Calculated properties

amorphous multicomponent oxide with In, Ga and Zn cations in a mole ratio of 5:1:6, Zn atom (bonded to 4 O; 3.24 Å from the defect) at an O vacancy (charge +2; the missing O was bonded to 2 In and 2 Zn; nearest metals Zn at 2.1 Å, In at 2.2 Å, In at 2.3 Å, Zn at 2.4 Å and Zn at 3.2 Å)
functional: DFT-r2SCAN
remark: not checked against measurements; a learned potential made the glass; without the cell's charged background, about 0.2 eV higher per unit of positive charge; with the core hole its sign may differ
initial-state Zn 1s binding energy relative to the average for zinc in the defect-free film: 0.02 eV
Zn 1s binding energy shift without final-state effects, relative to the same atom in the absence of the defect: -0.23 eV

WC [P-6m2], interstitial Rh
functional: optB86b-vdW on r²SCAN geometries
remark: not checked against measurements
solution energy of Rh relative to bulk Rh: 10.54 eV

reaction Ru(hfac)2(CO)2* → Ru(CF3C(O)CC(CF3)O)(hfac)(CO)2* + H* on Ru(0001) precovered with 0.6 hfac per nm², 1.59 nm² cell, hfac: hexafluoroacetylacetonate
functional: harmonic transition-state theory on optB88-vdW//rev-vdW-DF2
remark: the same calculation in rev-vdW-DF2 missed its lab check on clean surfaces' barriers; any barrier to entering the layer is left out; may be too fast, as any rise to the separated fragments isn't counted
decadic logarithm of the reactive sticking coefficient at 300 °C in the absence of blocking by the layer: 0.0

SiO₂ (nitrided) on SiC (4H polytype, (112̄0) plane), Si atom (bonded to 3 O at 1.60 to 1.66 Å and 1 C at 1.91 Å; 4.6 Å from the defect's centre; 0.8 Å into the amorphous SiO2 from the interface) at interstitial H (charge +1; at the interface) in a stack
functional: PBEsol ΔSCF on HSE06 geometries
remark: atoms' shifts narrowly missed their lab check; one small model of the interface; the frozen core made Si's shifts 12% too large in test molecules
ΔBE (Si 2p, same atom, with defect minus without): 0.42 eV
Si 2p ΔBE, initial-state part (with defect minus without, same atom): 0.43 eV
ΔEB^final(Si 2p), screening term only, vs. the same atom without the defect: -0.01 eV

CH₂CHCHC* → CHCHCHC* + H* on Al/Ru-terminated RuAl(110)
functional: harmonic transition-state theory on rev-vdW-DF2
remark: this method missed its lab check on barriers
log10 kf(200 °C) in s⁻¹: 10.7
log10 kf(300 °C) in s⁻¹: 11.1
log10 kf(400 °C) in s⁻¹: 11.4
log10(k_rev/s⁻¹) at 300 °C, per site at unit coverages: 7.1

m-HfO₂(001), aminated, with bridging NH₂ and bridging OH densities of 3.8 and 3.8 per nm² respectively, band of the Hf-N stretch of NH bonded to three Hf (mixed with the antisymmetric Hf-O stretch of O bonded to three Hf; skeletal bend at Hf bonded to N and five O; the lower in wavenumber of 2 such; one mode per cell) at the reacting site after the step N-H* + HfCl4 → N-HfCl3* + HCl, 1.1 nm² cell
functional: DFT-PBEsol
remark: not checked against measurements; the product may have lower forms; less sure, as it couples to atoms that were held; rough, from few k-points
IR band intensity per simulation cell (sum over both field directions parallel to the surface): 390 km/mol

post-reaction adduct of the vapor-phase protonolysis Hf(N(CH₃)₂)4 + H₂O₂ → Hf(N(CH₃)₂)3(OOH) + HN(CH₃)₂, singlet
functional: ωB97X-D3(BJ)
entropy change from the isolated reactants at 298 K and 1 bar: -190.6 J/(mol K)
net Hirshfeld charge on the first reactant moiety: 0.07 e

ZrSi2 [Cmcm], interstitial Cl, Cl takes a site of Si and pushes that atom out, under 1 bar each of HCl and H2, if no compound forms
functional: r²SCAN+rVV10 on rescaled r²SCAN geometries
remark: not checked against measurements
log₁₀ solubility of Cl (Cl/host atomic ratio) at 100 °C: -68.0
log₁₀ solubility of Cl (Cl/host atomic ratio) at 400 °C: -39.8
log₁₀ solubility of Cl (Cl/host atomic ratio) at 800 °C: -26.6

extra Co atom in low-density amorphous SiO₂, Fermi level at mid-gap
functional: HSE06 on r²SCAN geometries
remark: not checked against measurements; the glass is a bond-switching model; a higher charge may be more stable
q of the most stable charge state: 1 e

amorphous Al2O3 on amorphous InGaZnO4, O atom (bonded to 3 Al at 1.75 to 2.01 Å; 3.2 Å from the defect's centre; 3.0 Å into the amorphous Al2O3 from the interface) at an O vacancy with added S (charge +2; 5.6 Å into the amorphous Al2O3 from the interface) in a stack
functional: HSE06 ΔSCF
remark: atoms' shifts narrowly missed their lab check; one small model of the interface; includes a wider rearrangement of the stack
ΔBE (O 1s, same atom, with defect minus without): 0.48 eV

gas-phase reaction V(iPr)4 → V(iPr)3 + iPr
functional: a collision-limit estimate on r²SCAN-D4//PBE0-D3(BJ)
remark: not checked against measurements
common logarithm of an upper bound on the high-pressure-limit rate constant in s⁻¹ at 200 °C: 0.3

a-ZrO₂, reaction Zr-O + CH3OH → Zr-OCH3 + H-O of one molecule with one Zr-O bond, at one 2.02 Å bond picked for a low transition state, with the attacked Zr bonded to 6 O, and the leaving O to 3 Zr at angles of 130° and 132° to the bond
functional: rev-vdW-DF2 on r²SCAN+rVV10 geometries
remark: not checked against measurements; a learned potential made the glass; other bonds change too; the search is unsure in glasses with a metal
insertion energy of the intact molecule from the gas phase to a site beside the bond in the empty glass: 0.50 eV

α-cristobalite SiO2(101) with 4.9 single silanols per nm², band of the O-H stretch of OH bonded to Hf (one mode per cell) at the reacting site after the step Hf-O-H* + AlMe3 → Hf-O-AlMe2* + CH4 (earlier: HfCl4 binds at O-H and loses Cl as HCl, then H2O replaces the grafted group's Cl with OH, releasing HCl (three times)), 1.6 nm² cell
functional: r²SCAN+rVV10
remark: not checked against measurements; the product may have lower forms
infrared intensity per cell for polarization perpendicular to the surface: 32 km/mol

scission of the hafnium–oxygen bond of Hf(OH)₃-OY(OH)₂(H₂O), a cluster model of doped or mixed HfO₂, by HF in water, 3 further explicit waters, etchant at 1 mol/L, a path on which the metal first binds the new group
functional: PBE0-D3(BJ)/SMD//B3LYP-D4
remark: this method missed its lab check; a structure keeps a stray imaginary mode; the metal has fewer neighbors than in many solids, so may react far more easily than its film; the metal may hold too few waters; ωB97M-V's barriers on metals are below measured ones; forms with a further bridge, which can be much lower, were left out
ΔG‡ at 25 °C (maximum rise in G from the reactants or any prior minimum): 49.0 kJ/mol
log₁₀(k_TST/s⁻¹) per bond (25 °C, [etchant] = 1 M): 4.2

scission of surface-bound CH₃N(C)CHCNC into surface-bound CH₃N(C)CHC and CN on Co(0001)
functional: rev-vdW-DF2
remark: this method missed its lab check
barrier height from the adsorbed reactant to the transition state: 0.48 eV

individual Ti atom on the (100) surface of Rh
functional: r²SCAN+rVV10
remark: the program warned about an electronic state
place-exchange energy with a surface atom: -0.012 eV

A-La₂O₃, zinc substitutional on lanthanum, charge +1, spin 1, about Cs symmetry, nucleus: Zn with 4 O at 2.00 to 2.09 Å, part of the defect, 3.34 Å from the atom with the most spin
functional: DD-PBE0 on HSE06 geometries
remark: a lower, rearranged state exists; the isotropic part lacks core polarization
⁶⁷Zn Fermi contact parameter a: -2.11 MHz
⁶⁷Zn anisotropic hyperfine constant b (A∥ = a + 2b): 0.05 MHz

4H-SiC, palladium substitutional on silicon, 4H polytype, charge -1, spin 3/2, on the hexagonal site of Si, about C3v symmetry, nucleus: Si with 4 C at 1.83 to 1.90 Å, 3.09 Å from the atom with the most spin, mean of 6 alike
functional: PBEsol on HSE06 geometries
remark: the isotropic part lacks core polarization
Si-29 contact hyperfine constant: -1.24 MHz
axial component b of the ²⁹Si hyperfine tensor (A∥ = a + 2b): -0.27 MHz

monoclinic HfO₂, space group P21/c, with Ca on 6.25% and W on 6.25% of cation sites, stress-free, one quasi-random Hf28Ca2W2O64 cell
functional: HSE06 on r²SCAN+rVV10 geometries
remark: not checked against measurements
E − E_Pca2_1: -55.8 meV per formula unit

zinc-blende ZnSe [F-43m], Pb on Zn's site, net spin 0 μB at charge +2 and 1 μB at charge +1
functional: DFT-r2SCAN
remark: this method missed its lab check
(+2/+1) CTL above the VBM: 0.03 eV
(+2/+1) CTL below the CBM: 1.84 eV

reaction Co(acac)2(g) + 2 SiH4(g) → CoSi2(s) + 6/5 CH2CCCCH2(g) + 4 CO(g) + 43/5 H2(g), acac: acetylacetonate
functional: ωB97M(2) with measured sublimation enthalpies and rev-vdW-DF2's formation energy of the solid
remark: the same calculation in ωB97M-V missed its lab check
enthalpy of reaction at 298 K: 7.47 eV

the reaction SiH3CH3* → SiH2CH3* + H* on Co/Si-terminated CoSi(100) precovered with 3.2 Me-amd per nm², 1.56 nm² cell, Me-amd: N,N'-dimethylacetamidinate
functional: harmonic transition-state theory on rev-vdW-DF2
remark: this method missed its lab check on clean surfaces' barriers; the layer has a lower arrangement that the search missed
decadic logarithm of the reactive sticking coefficient at 300 °C in the absence of blocking by the layer: -5.6

gas-phase conversion of Nb(CH₃)₃Cl₂ to Nb(CH₃)₃ClI via protonolysis by HI with release of HCl
functional: transition-state theory with Eckart tunneling on CCSD(T)//ωB97X-D3(BJ)
remark: the same calculation in ωB97M-V missed its lab check on rates; its basis overbinds saddles with such heavy atoms, so the barrier is probably too low
base-10 logarithm of the limiting high-pressure rate constant k∞ in cm³ molecule⁻¹ s⁻¹ at 100 °C: -21.3
base-10 logarithm of the limiting high-pressure rate constant k∞ in cm³ molecule⁻¹ s⁻¹ at 200 °C: -19.6
base-10 logarithm of the limiting high-pressure rate constant k∞ in cm³ molecule⁻¹ s⁻¹ at 300 °C: -18.5
base-10 logarithm of the limiting high-pressure rate constant k∞ in cm³ molecule⁻¹ s⁻¹ at 400 °C: -17.7

gaseous CHF2I, name: difluoroiodomethane
functional: binary-encounter-Bethe (BEB) theory on G0W0 levels//ωB97X-D3(BJ)
remark: not checked against measurements
total electron-impact ionization cross section at 12 eV: 0.544 Å²
total electron-impact ionization cross section at 15 eV: 1.68 Å²
total electron-impact ionization cross section at 20 eV: 3.48 Å²
total electron-impact ionization cross section at 30 eV: 6.28 Å²
total electron-impact ionization cross section at 50 eV: 8.59 Å²
total electron-impact ionization cross section at 70 eV: 9.15 Å²